Compound	Case	Functional	Remark	Initial-state Ga 1s binding-energy shift (relative to its element's mean in the defect-free film) [eV]	Initial-state Ga 1s binding-energy shift (relative to the same atom without the defect) [eV]
amorphous multicomponent oxide with In, Ga and Zn cations in a mole ratio of 1:4:1	Ga atom (bonded to 4 O; 3.77 Å from the defect) at interstitial H (charge +1; as a hydroxyl; nearest metals Ga at 2.5 Å, Ga at 2.6 Å, Ga at 2.6 Å, Ga at 3.1 Å and Ga at 3.2 Å)	DFT (r2SCAN)	not checked against measurements; a learned potential made the glass; without the cell's charged background, about 0.2 eV higher per unit of positive charge; with the core hole its sign may differ	0.53	0.05